Q: What does r2SCAN meta-GGA give for SrBeAsP (space group P2$_1$/m)?
A: The calculated bandgap is 0.00 eV.

Q: What does r²SCAN+rVV10 give for CsGeIBr$_2$ (space group P2$_1$2$_1$2$_1$)?
A: The formation enthalpy is -1.12 eV per atom.

Task: estimate the PBEsol with the coupling to phonons result for LuZrGe (space group I4/mmm).
Answer: Sommerfeld constant γ 10.59 mJ/(mol K²)

Task: estimate the r2SCAN meta-GGA result for Na$_2$PtH$_4$ (space group I4/mmm).
Answer: calculated bandgap 2.51 eV

Task: estimate the DFT (PBEsol) result for LuNiZnIn$_4$ (space group P4/mmm).
Answer: intrinsic (phonon-limited) resistivity along the easy transport direction at 300 K 10.35 μΩ-cm, maximum-to-minimum directional resistivity ratio 1.90, resistivity due to phonon scattering at 77 K, calculated with Ziman's formula 2.40 μΩ-cm, phonon-limited TCR at 300 K 0.35 % per K, Drude scattering time τ at 300 K 14.4 fs and PBEsol plasma energy 5.26 eV

Q: What does r2SCAN meta-GGA give for NaMg$_2$PdPt$_2$ (space group P4/mmm)?
A: The total magnetic moment per atom is 0.00 Bohr magnetons per atom.

Q: What does full matrix elements in PBEsol, on HSE06's bands give for NaLi$_2$H$_3$ (space group P$\bar{3}$m1) (carriers: holes)?
A: The hole mobility calculated with full matrix elements is 17 cm² V⁻¹ s⁻¹.

Task: estimate the r²SCAN+rVV10 result for InSiSe$_3$ (space group R$\bar{3}$).
Answer: formation enthalpy -0.62 eV per atom

Task: estimate the r2SCAN meta-GGA result for Sc$_2$ZrC$_2$ (space group R$\bar{3}$m).
Answer: formation enthalpy -0.74 eV per atom

Task: estimate the DFT (PBEsol) result for Sc$_5$Ga$_3$ (space group P6$_3$/mcm).
Answer: total magnetic moment per atom 0.00 Bohr magnetons per atom

Task: estimate the an independent-particle absorption spectrum (r²SCAN+rVV10, shifted to HSE06's gap) result for NbOClF (space group C2) (gap: HSE06, wavelength: 459, thickness: 500).
Answer: calculated absorption onset relative to the band gap 0.27 eV, n at 459 nm 2.35 and birefringence Δn at 459 nm 0.724

Q: What does r²SCAN+rVV10 give for TlYTe$_2$ (space group R$\bar{3}$m)?
A: The minimum optical phonon frequency at q = 0 is 46 cm^-1 and the wavenumber of the highest vibrational mode at the Brillouin zone center with TO–LO splitting is 195 cm^-1.

Q: What does r2SCAN meta-GGA give for PaGeSb (space group P4/nmm)?
A: The formation enthalpy is -0.42 eV per atom.

Q: What does r2SCAN meta-GGA give for SrPtAs (space group P$\bar{6}$m2)?
A: The lowest plasma energy ħω_p over all polarisations is 2.09 eV, the solar absorptivity of a planar surface is 50 %, the −ε$_1$/ε$_2$ at 633 nm is 0.92, the reflectivity at 633 nm is 57 % and the daylight transmittance at a film thickness of 10 nm is 63 %.

Task: estimate the r2SCAN meta-GGA result for ScAl$_2$Si$_2$ (space group P$\bar{3}$m1).
Answer: calculated bandgap 0.00 eV

Q: What does r²SCAN with independent particles and HSE06's gap, at long wavelengths give for NaCa$_4$Ta$_3$S$_{12}$ (space group I$\bar{4}$2d)?
A: The IPA birefringence Δn(0) in the static limit is 0.058 and the n(0) (IPA) is 2.22.